Within r²SCAN+rVV10, LaSi3N5 (P212121) is found to have an elongation of the Wulff shape of 1.09, an equilibrium morphology flatness of 1.004, a surface energy weighted by Wulff facet area fractions of 2.26 J m-2, a formation energy E_f of 5 nm NPs of -1.329 eV per atom and a sphericity (Wulff construction) of 0.94.
Hf5ZrOs4 (P4/mmm) was studied in r2SCAN meta-GGA, where its cell volume per atom equals 18.1 Å³/atom.
The neutral In vacancy (V_In) in InSe (P-3m1) (at the In-rich extreme) was studied in r²SCAN+rVV10, where its ΔEf equals 2.08 eV.
the (210) β′-AgZn surface was studied in r2SCAN meta-GGA, where its surface formation energy equals 1.11 J m-2.
Within r2SCAN meta-GGA, AcIr3Ga2 (P6/mmm) is found to have a formation energy of -0.73 eV per atom.
LiLaW2O8 (P-1) was studied in the study of doping limits (r²SCAN, against HSE06's band edges), where its n-type doping limit below the conduction band minimum equals 0.63 eV and its p-type dopability limit above the valence band edge equals 2.17 eV.
Within r2SCAN meta-GGA, HfSn2O6 (Pnnm) is found to have a volumetric mass density of 7.70 g/cm³, a signed distance to the hull of all other phases (positive above) of 17 meV atom⁻¹ and an E_coh per atom of 5.82 eV per atom.
LiAlCl4 (P21/c) was studied in DD-r²SCANH, where its Eg^dir − Eg (DD-r2SCANH) equals 0.02 eV.
The (01-12) surface of MoB3 (R-3m) was studied in r2SCAN meta-GGA (remark: on (01−12)), where its r2SCAN H2O(g) dissociative chemisorption barrier equals 0.00 eV.
Within r²SCAN+rVV10, cubic CsK2Sb is found to have a static dielectric constant for point-charge screening of 13.3.
Within GW (G0W0@HSE06), InAsTe3 (P21/m) (start: HSE06) is found to have a calculated band gap Eg of 0.12 eV.
Within r2SCAN meta-GGA, chalcopyrite CdSnP2 (I-42d) is found to have a bulk modulus of 65 GPa.
Within r²SCAN+rVV10, the (210) surface of Mg3ZnS4 (P-43m) is found to have a surface formation energy of 0.98 J m-2.
Within HSE06 hybrid DFT, ZnInAsTe (Pmn21) is found to have a formation energy of -0.47 eV per atom.
Within r2SCAN meta-GGA, CuGeAsSe (Pca21) is found to have a volumetric mass density of 5.54 g/cm³, a signed distance to the hull of all other phases (positive above) of 7 meV atom⁻¹ and an E_coh per atom of 3.48 eV per atom.
Ag2BeSiTe4 (I-4) was studied in r2SCAN meta-GGA, where its magnetic moment equals 0.00 μB/atom.